Computed values

Q: What does HSE06 give for the (V_O + N) complex near the interface of an amorphous Al₂O₃ layer on ZnO(112̄0) (depth in ZnO = 0.5 Å, relative to interface 1) (remark: one site in one model; a metastable level; the defect moves or rebonds away from this site; an unsure charge correction; its depth differs with its charge; this method missed its lab check)?
A: The energy of the +5/+4 transition level relative to the valence-band edge of ZnO is 1.01 eV.